Calculated properties

thermal atomic layer deposition of Ru on Ru(0001) from RuH2(PF3)4 and CH3OH, with RuH2(PF3)4 dosed first (doses: 10 Pa for 2 s then 100 Pa for 10 s, with 5 s purges) was studied in a mean-field microkinetic model on optB88-vdW//rev-vdW-DF2 (worse than guessing on published processes) (remark: this model missed its lab check; unlimited, CVD-like growth from an endless supply of gas, with solid C favoured), where its net growth per cycle (GPC) of Ru at 100 °C equals 0.39 atoms/nm² and its net growth per cycle (GPC) of Ru at 400 °C equals 0.91 atoms/nm².
thermal AB-cycle ALD of RuAl (A = RuH2(PF3)4, B = AlH(CH3)2) on Al-terminated RuAl(100) (doses: 10 Pa for 2 s then 100 Pa for 10 s, with 5 s purges) was studied in a mean-field microkinetic model on optB88-vdW//rev-vdW-DF2 (worse than guessing on published processes) (remark: this model missed its lab check; growth from the precursor alone may be false; the cycles deposit an excess of the co-reactant's metal, with solid AlP favoured; the co-reactant alone keeps depositing its own metal), where its net growth per cycle (GPC) of Ru at 300 °C equals 0.017 atoms/nm².